First-principles data

HfZr2CrC4 in No. 1, Cm order / DFT-PBEsol / magnetic moment 0.18 μB/atom
Ga4Bi3Sb in I4mm / DFT-PBEsol / density 8.434 g/cm^3 / nearest-neighbor distance averaged over all atoms 2.875 Å / lattice parameter along the a axis 6.532 Å / unit cell dimension c 9.483 Å / ⟨d⟩ from the Ga site to its 12 NNs 3.314 Å
NaSbTe2 in No. 38, P1 order with 50% unlike pairs / DFT (LDA) / me* 0.15 m₀
AuNdO2 in No. 166 / rMS-RPBEl (remark: doubtful: it includes the strain energy of another functional's geometry) / E_form -1.50 eV per atom